Crystal, Space group, Method, Bulk elastic modulus [GPa]
BaLi2GeSe4, I-42m, r2SCAN+D3(BJ)-ATM, 38
ZrSnSiGeO8, "Pmmm, No. 47", rigid-ion Morse (force field), 263
AlInGa2Sb2As2, "Pm, No. 6", PET-MAD-S 1.6 (machine-learned potential), 54
InGa5AsP2Sb3, "Cm, No. 8", SevenNet-l3i5 (machine-learned potential), 49